GGA-PBEsol run on Ca6As2Cl3Br3 (Pmmm) finished: electron effective mass m* = 0.38 m0
GGA-PBE run on rhombohedral HfSSe (No. 160) finished: electron effective mass m* = 0.27 m0
GLLB-SC run on Ge2SeTe, ultrathin sheet, uniaxial strain εyy = -2%, y in-plane and ⊥ shortest lattice vector finished: electron effective mass m* = 0.15 m0
GGA-PBEsol run on orthorhombic GaNbO4 (No. 26), shear strain of +2.25% between the [100] and [010] directions (remark: doubtful) finished: electron effective mass m* = 2.38 m0
DFT-LDA run on triclinic Ca2MgH4Bi2O10 (No. 2) finished: electron effective mass m* = 0.50 m0
r²SCAN run on cubic Cd4TeS3 (No. 215) finished: electron effective mass m* = 0.13 m0
GFN1-xTB (tight binding) run on rhombohedral GeSi4 (No. 160) finished: electron effective mass m* = 0.35 m0
PBE+D3 run on 3C-SiC (No. 216), under biaxial strain of -3% in the (111) plane finished: electron effective mass m* = 0.29 m0; vs observed: unstrained SiC (cubic, F-43m): electron mass = 0.345 m_e (average mass at X valley)
GGA-PBEsol run on tetragonal LiInO2 (No. 141), under biaxial strain of +1.5% in the (001) plane finished: electron effective mass m* = 0.30 m0
GGA-PBEsol run on tetragonal Zn5S2Se2Te (No. 119) finished: electron effective mass m* = 0.11 m0
vdW-DF-cx run on orthorhombic GeZr3O8 (No. 47) (remark: doubtful) finished: electron effective mass m* = 0.99 m0
GGA-PBEsol run on monoclinic Y2TaNbO8 (No. 5) finished: electron effective mass m* = 2.59 m0
r²SCAN run on hexagonal KSrCO3F (No. 187) finished: electron effective mass m* = 0.61 m0
GGA-PBEsol run on tetragonal ScNbO4 (No. 115) (remark: doubtful) finished: electron effective mass m* = 0.61 m0
GGA-PBE run on SnGe5N8 (F-43m) finished: electron effective mass m* = 0.15 m0
WC run on cubic KCaZrTaO6 (No. 216) finished: electron effective mass m* = 0.46 m0